Calculated properties

Crystal & Symmetry & Method & Remark & Energy of mixing ΔE$_{mix}$ (reference states: HgTe and CdTe, both in space group F-43m) [meV atom⁻¹] \\
\hline
ordered Cd$_{0.75}$Hg$_{0.25}$Te & No. 215 & LDA (VWN) & doubtful: it includes the strain energy of another functional's geometry & 3.391 \\